Computed values

With r2SCAN, we obtain for NpBPO (Pmc21) a Vzz at the O nucleus of 5.92 ×10²¹ V/m², an asymmetry parameter of the electric field gradient at O of 0.63, an absolute value of the nuclear quadrupole coupling constant of oxygen of 3.66 MHz and a frequency of the uppermost O NQR line of 1.03 MHz.
With r2SCAN+rVV10, we obtain for ScLuRb2S4 (#164) an effective mass of conduction electrons within the a–b plane of 0.70 m₀ and a me* along c of 1.9 m₀.
Calculations on TiMnLaCaO6 (#7) with r2SCAN+U yield a largest on-site spin moment (sphere-integrated) of 3.28 μ_B and an energy difference E_non-AM − EAM between the most stable non-altermagnetic and altermagnetic orders of -1.5 meV per magnetic atom.
With r2SCAN, we obtain for YbCo3 (R-3m) an absolute local spin moment on Yb including SOC of 0.10 μ_B and a net spin magnetisation including spin-orbit coupling of 4.71 μB per formula unit.
With r2SCAN, we obtain for In3PtRh2Y3 (#189) an unscreened Drude ħω_p of 3.64 eV, a lowest unscreened intraband plasma energy over electric-field directions of 2.84 eV, a lowest plasmon energy of 11.83 eV, an αs (opaque sample) of 41 %, a visible light transmittance of a 10 nm film of 28 % and a width of the hyperbolic region of 0.00 eV.
With r2SCAN+rVV10, we obtain for Sn4BiSb2 (R-3m) a width of the hyperbolic region of 0.00 eV and an interband ε2 averaged over 800–2500 nm of 113.
Calculations on Y2Fe3Ge4 (Cmce) with r2SCAN yield a N_4d(EF) of Y in states/(eV·Y atom) of 0.39, a N_3d(EF) of Fe in states/(eV·Fe atom) of 0.80, a N_4s(EF) of Ge in states/(eV·Ge atom) of 0.018 and a N_4p(EF) of Ge in states/(eV·Ge atom) of 0.18.
With r2SCAN, we obtain for CuMg2Ca (#129) a ρλ along the worst axis of 12.3 ×10⁻¹⁶ Ω m².
With r2SCAN, we obtain for LiCa2NpO6 (R3) a formation enthalpy of -2.9 eV per atom.
With r2SCAN, we obtain for Ru2Ir3Zn (P4/mmm) a spectral reflectance R(λ) at 450 nm of 69 %, a spectral reflectance R(λ) at 550 nm of 68 %, a spectral reflectance R(λ) at 633 nm of 70 % and a spectral reflectance R(λ) at 650 nm of 71 %.
With HSE06, we obtain for YNd2Rb3O6 (#12) (remark: 4f levels left out) a computed E_gap of 4.9 eV.
Calculations on Ni2CoMn3P6O24 (#1) with r2SCAN+U yield a n(Ni 3d) per atom summed over filled states of 8.2, a centroid of the occupied Ni 3d PDOS (E_VBM = 0) of -3.63 eV, a n(Co 3d) per atom summed over filled states of 6.7, a centroid of the occupied Co 3d PDOS (E_VBM = 0) of -5.57 eV, a n(Mn 3d) per atom summed over filled states of 4.8 and a centroid of the occupied Mn 3d PDOS (E_VBM = 0) of -4.79 eV.
Calculations on magnesium tungsten oxide (#15) with r2SCAN yield a n(W 5d) per atom summed over filled states of 3.0, a centroid of the occupied W 5d PDOS (E_VBM = 0) of -4.01 eV, a n(O 2p) per atom summed over filled states of 5.0 and a centroid of the occupied O 2p PDOS (E_VBM = 0) of -2.30 eV.
With r2SCAN, we obtain for Ba4CuAu3 (Pmm2) a ρλ along the worst axis of 35.5 ×10⁻¹⁶ Ω m².
Calculations on SnCa2S4 (#62) with r2SCAN+rVV10 yield an avg. Bader charge (Ca) of 1.55 e, an avg. Bader charge (Sn) of 1.61 e and an avg. Bader charge (S) of -1.17 e.
Calculations on Rh15Y5B4 (#123) with r2SCAN yield a B0 of 191 GPa.
With r2SCAN, we obtain for MnCu2YSr2O7 (#46) a mean combined spin moment of each Cu atom and the polarization it induces of 0.63 μ_B and a mean combined spin moment of each Mn atom and the polarization it induces of 3.98 μ_B.
With r2SCAN, we obtain for RbK2TbV2O8 (P-3m1) a splitting of the top two valence bands of 0.00 eV.
With r2SCAN, we obtain for Th6Mn23-type Y6Fe23 (Fm-3m) a CIELAB lightness of 77, a CIELAB a* of 1, a b* coordinate in CIELAB colour space of 0.00 and a chroma (C*ab) of 1.
Calculations on AgCuSrSb2 (#119) with r2SCAN+rVV10 yield an ωp of 3.34 eV, a vF,rms of 5.09 ×10⁵ m/s, an interconnect figure of merit ρλ of 25.2 ×10⁻¹⁶ Ω m², an ωp,min of 3.31 eV, a highest plasma frequency ωp in any direction of 3.35 eV and a resistivity–mean free path product along the best axis of 23.2 ×10⁻¹⁶ Ω m².
Calculations on Zn3NiZr2 (#194) with r2SCAN yield an imaginary part of the interband dielectric function at 0.5 eV of 62, an imaginary part of the interband dielectric function at 0.75 eV of 58, an imaginary part of the interband dielectric function at 1 eV of 45, an imaginary part of the interband dielectric function at 1.25 eV of 33, an imaginary part of the interband dielectric function at 1.5 eV of 28 and an imaginary part of the interband dielectric function at 2 eV of 17.
With r2SCAN, we obtain for ZnPtNi2 (#123) a spectral reflectance R(λ) at 450 nm of 63 %, a spectral reflectance R(λ) at 550 nm of 61 %, a spectral reflectance R(λ) at 633 nm of 64 % and a spectral reflectance R(λ) at 650 nm of 65 %.
Calculations on OsTaZr (#74) with r2SCAN yield a mean Zr Bader volume of 14.5 Å3, a mean Ta Bader volume of 17.2 Å3 and a mean Os Bader volume of 23.6 Å3.
With r2SCAN, we obtain for Al2Ru2Mg (#127) an unscreened Drude ħω_p of 2.57 eV, a lowest unscreened intraband plasma energy over electric-field directions of 2.20 eV, a lowest plasmon energy of 19.03 eV, a −Re(ε)/Im(ε) at a wavelength of 633 nm of 0.05, an αs (opaque sample) of 48 % and a visible light transmittance of a 10 nm film of 36 %.
Calculations on monoclinic FeAsO4 (P21/c) with r2SCAN+U shifted to the HSE06 gap yield a direct optical absorption onset E_onset at 1 μm⁻¹ of 4.19 eV, a computed onset energy in excess of the band gap Eg of 0.08 eV, a direct optical absorption onset E_onset at 10 μm⁻¹ of 4.40 eV, a linear absorption coefficient (direct transitions, 589 nm) of 0.00 per μm and an ideal solar conversion efficiency of a 0.5 micron thick PV cell without phonon-assisted absorption of 0.0 %.
With r2SCAN+U, we obtain for titanium(III) metaphosphate (#9) a B0 of 51 GPa.
Calculations on Pu3NaRb2O12 (#166) with r2SCAN+U yield a V/N of 18 Å³ per atom.
Calculations on Fr2KBiF6 (Fm-3m) with r2SCAN yield a formation enthalpy of -2.8 eV per atom.
Calculations on CoThI (P-3m1) with r2SCAN+rVV10 yield a mean Co Bader volume of 16.6 Å3, a mean Th Bader volume of 23.9 Å3 and a mean I Bader volume of 41.9 Å3.
Calculations on RhNbTa2 (#131) with r2SCAN yield a formation enthalpy of -0.3 eV per atom.
Calculations on Cs3Ag2PuCl8 (C2/m) with r2SCAN+rVV10 yield a me* along b of 12 m₀ and an effective mass of electrons at an angle of 15° to [101] of 44 m₀.
With r2SCAN, we obtain for ZnPtPd14 (#38) a density of states at the Fermi level with spin-orbit coupling of 1.26 per eV per atom.